DFT results

At the r2SCAN level, the (010) surface of TiTaAl2C4 (space group C2/m) (6.2 Å film) shows a mean distance to the closest neighbouring atom of 2.053 Å, a film thickness t from the outermost nuclear positions of 4.921 Å and a closest atom–atom distance of 1.993 Å.

At the r2SCAN level, the (10-10) surface of Y3PdAl3Si2 (space group P-62m) (5.9 Å film) shows a mean distance to the closest neighbouring atom of 2.726 Å, a film thickness t from the outermost nuclear positions of 4.905 Å and a closest atom–atom distance of 2.624 Å.

At the PBEsol level, the (1 0 0) face of ruthenium iron silicide (RuFeSi) (space group Cmcm) (thickness t = 7.6 Å) shows a mean distance to the closest neighbouring atom of 2.349 Å, a film thickness t from the outermost nuclear positions of 6.285 Å and a closest atom–atom distance of 2.324 Å.

At the PBEsol level, the (110) surface of HfFeRhAl (space group F-43m) (4.3 Å film) shows a mean distance to the closest neighbouring atom of 2.506 Å, a film thickness t from the outermost nuclear positions of 2.344 Å and a closest atom–atom distance of 2.477 Å.

At the r2SCAN level, the (010) surface of RaCoN3 (space group C2/m) (8.9 Å film) shows a mean distance to the closest neighbouring atom of 1.708 Å, a film thickness t from the outermost nuclear positions of 6.789 Å and a closest atom–atom distance of 1.167 Å.

At the r2SCAN level, the (10-10) surface of CaZnIn (space group P-62m) (18.8 Å film) shows a mean distance to the closest neighbouring atom of 2.936 Å, a film thickness t from the outermost nuclear positions of 17.98 Å and a closest atom–atom distance of 2.737 Å.

According to r2SCAN, the (110) surface of ScHfIr2 (space group P4/mmm) (4.4 Å film) has a mean distance to the closest neighbouring atom of 2.692 Å, a film thickness t from the outermost nuclear positions of 2.350 Å and a closest atom–atom distance of 2.664 Å.

At the r2SCAN level, the (11-20) face of intermetallic RbNaTlBi (space group R3m) (thickness t = 7.9 Å) shows a mean distance to the closest neighbouring atom of 3.189 Å, a film thickness t from the outermost nuclear positions of 6.606 Å and a closest atom–atom distance of 3.006 Å.

According to r2SCAN, the (0 1 0) face of ruthenium monoboride (space group Immm) (thickness t = 9.8 Å) has a mean distance to the closest neighbouring atom of 1.935 Å, a film thickness t from the outermost nuclear positions of 8.931 Å and a closest atom–atom distance of 1.722 Å.

According to r2SCAN, the (1 0 0) face of intermetallic LaAu<sub>2</sub>In<sub>2</sub> (space group I4/mmm) (thickness t = 4.4 Å) has a mean distance to the closest neighbouring atom of 2.873 Å, a film thickness t from the outermost nuclear positions of 2.932 Å and a closest atom–atom distance of 2.817 Å.

At the r2SCAN level, the (1 0 0) face of intermetallic Zr<sub>2</sub>Co<sub>2</sub>Sn (space group P4/mbm) (thickness t = 14.2 Å) shows a mean distance to the closest neighbouring atom of 2.611 Å, a film thickness t from the outermost nuclear positions of 12.76 Å and a closest atom–atom distance of 2.480 Å.

At the r2SCAN level, the (11-20) face of intermetallic Sc<sub>2</sub>HfIr<sub>2</sub> (space group P-3m1) (thickness t = 6.7 Å) shows a mean distance to the closest neighbouring atom of 2.663 Å, a film thickness t from the outermost nuclear positions of 4.562 Å and a closest atom–atom distance of 2.623 Å.

According to r2SCAN, the (1 0 0) face of barium iridium oxide (Ba<sub>2</sub>IrO<sub>4</sub>) (space group I4/mmm) (thickness t = 8.0 Å) has a mean distance to the closest neighbouring atom of 2.176 Å, a film thickness t from the outermost nuclear positions of 6.913 Å and a closest atom–atom distance of 1.848 Å.

At the r2SCAN level, the (1 1 0) face of intermetallic Ra<sub>2</sub>Sn (space group Fm-3m) (thickness t = 9.0 Å) shows a mean distance to the closest neighbouring atom of 3.680 Å, a film thickness t from the outermost nuclear positions of 6.054 Å and a closest atom–atom distance of 3.660 Å.

At the r2SCAN level, the (11-20) face of strontium niobium oxide (SrNbO<sub>3</sub>) (space group R-3c) (thickness t = 8.5 Å) shows a mean distance to the closest neighbouring atom of 2.076 Å, a film thickness t from the outermost nuclear positions of 7.645 Å and a closest atom–atom distance of 1.873 Å.

According to PBEsol, the (0 1 0) face of intermetallic MnFe<sub>4</sub> (space group Fmmm) (thickness t = 3.9 Å) (remark: doubtful) has a mean distance to the closest neighbouring atom of 2.342 Å, a film thickness t from the outermost nuclear positions of 1.987 Å and a closest atom–atom distance of 2.160 Å.

According to HSE06, the (1 0 0) face of lead tin sulfide (PbSn<sub>4</sub>S<sub>5</sub>) (space group I4) (thickness t = 18.3 Å) has a mean distance to the closest neighbouring atom of 2.602 Å, a film thickness t from the outermost nuclear positions of 17.52 Å and a closest atom–atom distance of 2.548 Å.

According to PBEsol, the (001) surface of monoclinic LaTaO4 (space group P21/c) (3.8 Å film) has a mean distance to the closest neighbouring atom of 1.960 Å, a film thickness t from the outermost nuclear positions of 3.280 Å and a closest atom–atom distance of 1.813 Å.

According to PBEsol, a (0001)-oriented film of intermetallic Mg<sub>3</sub>La (approximately 8 Å thick, with Ca on the outermost La sites) has a mean distance to the closest neighbouring atom of 3.239 Å, a distance between the outermost atomic planes of 5.385 Å and a d<sub>NN</sub> between a substituted site and the rest of the film of 3.369 Å.

According to PBEsol, the (110) surface of NbMnCoGa (space group F-43m) (4.2 Å film) has a mean distance to the closest neighbouring atom of 2.391 Å, a film thickness t from the outermost nuclear positions of 2.411 Å and a closest atom–atom distance of 2.345 Å.

According to r2SCAN, the (0 1 0) face of scandium titanium germanide (ScTiGe<sub>4</sub>) (space group Amm2) (thickness t = 7.5 Å) has a mean distance to the closest neighbouring atom of 2.600 Å, a film thickness t from the outermost nuclear positions of 6.066 Å and a closest atom–atom distance of 2.467 Å.

According to PBEsol, the (1 0 0) face of CeCuOTe (space group P4/nmm) (thickness t = 6.0 Å) has a mean distance to the closest neighbouring atom of 2.362 Å, a film thickness t from the outermost nuclear positions of 4.572 Å and a closest atom–atom distance of 2.201 Å.

At the r2SCAN level, the (0 1 0) face of intermetallic MgTiAu<sub>4</sub> (space group Cmmm) (thickness t = 17.2 Å) shows a mean distance to the closest neighbouring atom of 2.781 Å, a film thickness t from the outermost nuclear positions of 15.89 Å and a closest atom–atom distance of 2.759 Å.

At the HSE06 level, the (1 0 0) face of Ga<sub>3</sub>Al<sub>2</sub>P<sub>4</sub>Sb (space group Imm2) (thickness t = 7.9 Å) shows a mean distance to the closest neighbouring atom of 2.370 Å, a film thickness t from the outermost nuclear positions of 6.730 Å and a closest atom–atom distance of 2.329 Å.

At the HSE06 level, the (11-20) surface of InAlAsSb (space group P3m1) (4.3 Å film) shows a mean distance to the closest neighbouring atom of 2.537 Å, a film thickness t from the outermost nuclear positions of 3.159 Å and a closest atom–atom distance of 2.408 Å.

According to HSE06, the (010) surface of K2SrZn2S4 (space group C2/m) (6.0 Å film) has a mean distance to the closest neighbouring atom of 2.518 Å, a film thickness t from the outermost nuclear positions of 7.022 Å and a closest atom–atom distance of 2.213 Å.

At the PBEsol level, the (110) surface of Mn2RuSn (space group F-43m) (4.3 Å film) shows a mean distance to the closest neighbouring atom of 2.582 Å, a film thickness t from the outermost nuclear positions of 3.087 Å and a closest atom–atom distance of 2.514 Å.

According to r2SCAN, the (11-20) face of intermetallic BaSrPdAl (space group R3m) (thickness t = 6.6 Å) has a mean distance to the closest neighbouring atom of 2.865 Å, a film thickness t from the outermost nuclear positions of 4.878 Å and a closest atom–atom distance of 2.407 Å.

According to PBEsol, the (100) surface of GdNiO3 (space group Pnma) (8.2 Å film) has a mean distance to the closest neighbouring atom of 1.960 Å, a film thickness t from the outermost nuclear positions of 7.297 Å and a closest atom–atom distance of 1.821 Å.

According to PBEsol, the (0001) face of cobalt silicide (Co<sub>3</sub>Si<sub>2</sub>) (space group P-3m1) (thickness t = 9.3 Å) has a mean distance to the closest neighbouring atom of 2.252 Å, a film thickness t from the outermost nuclear positions of 7.512 Å and a closest atom–atom distance of 2.221 Å.

According to r2SCAN, the (0 1 0) face of intermetallic Sc<sub>5</sub>ZrRh<sub>6</sub> (space group Cmmm) (thickness t = 20.2 Å) has a mean distance to the closest neighbouring atom of 2.747 Å, a film thickness t from the outermost nuclear positions of 18.38 Å and a closest atom–atom distance of 2.613 Å.

At the r2SCAN+D3(BJ) level, an isolated sheet of tolbachite (copper(II) chloride) (space group C2/m) (N = 3 layers) shows a mean distance to the closest neighbouring atom of 2.277 Å, a distance between the outermost atomic planes of 14.20 Å and a mean interlayer distance of 5.733 Å.